DFT results

- ScLiCs₂I₆ (P3̄m1): HSE06 theoretical least direct gap 3.27 eV
- potassium trichlorostannate (Cmc2₁): r²SCAN+rVV10 theoretical least direct gap 3.29 eV